reaction Ru(chd)(CO)3* → Ru(CO)3* + chd* on Ru(0001) precovered with 7.5 NH per nm², 1.59 nm² cell, chd: 1,3-cyclohexadiene by RPBE//rev-vdW-DF2 (remark: only an estimate, as no saddle converged; the reactant is unbound in this method, so this means little) => intrinsic activation energy of the surface step, from the adsorbed reactant 1.02 eV
elementary step cyclo[C(CHCH₂)CHCHCHCHCH]* → cyclo[C(CHCH)CHCHCHCHCH]* + H* on the Mo(111) surface by r2SCAN+rVV10//rev-vdW-DF2 (remark: the same calculation in rev-vdW-DF2 missed its lab check) => intrinsic activation energy of the surface step, from the adsorbed reactant 0.87 eV, transition-state energy referenced to the vapour-phase reactant -2.76 eV
the reaction NH3* → NH2* + H* on Rh(111) precovered with 7.0 Cl per nm², 1.01 nm² cell by r2SCAN+rVV10//rev-vdW-DF2 (remark: the same calculation in rev-vdW-DF2 missed its lab check on clean surfaces' barriers; the slab's lower magnetic state isn't used) => intrinsic activation energy of the surface step, from the adsorbed reactant 1.97 eV, reverse activation energy relative to the separately adsorbed products 0.98 eV, transition-state energy referenced to the vapour-phase reactant 0.72 eV, transition-state energy relative to that on the clean surface, both referenced to the gas phase 0.61 eV